## manganese hexafluorozirconate (MnZrF6) (R-3, no. 148)
PBEsol results
single-crystal elastic constant C44: 36.79 GPa
maximum local spin moment: 4.362 μB
polycrystalline Poisson's ratio ν (Hill average): 0.171
speed of sound (longitudinal, polycrystalline): 4.224 km/s
transverse elastic wave velocity in the polycrystal: 2.662 km/s
Debye temperature from elastic constants: 337.6 K

## ScYPt2 (P4/mmm, no. 123)
PET-MAD-S 1.6 (machine-learned potential) results
single-crystal elastic constant C44: 39.22 GPa
polycrystalline Poisson's ratio ν (Hill average): 0.351
speed of sound (longitudinal, polycrystalline): 3.695 km/s
transverse elastic wave velocity in the polycrystal: 1.771 km/s
Debye temperature from elastic constants: 220.8 K

## MoTaC2 (P63/mmc)
PET-OMat-S (machine-learned potential) results
single-crystal elastic constant C44: 177.3 GPa
polycrystalline Poisson's ratio ν (Hill average): 0.258
speed of sound (longitudinal, polycrystalline): 7.093 km/s
transverse elastic wave velocity in the polycrystal: 4.052 km/s
Debye temperature from elastic constants: 602.0 K

## CaTi2Cu3 (P4/mmm)
SevenNet-0 (machine-learned potential) results
single-crystal elastic constant C44: 22.73 GPa
polycrystalline Poisson's ratio ν (Hill average): 0.391
speed of sound (longitudinal, polycrystalline): 4.514 km/s
transverse elastic wave velocity in the polycrystal: 1.911 km/s
Debye temperature from elastic constants: 251.6 K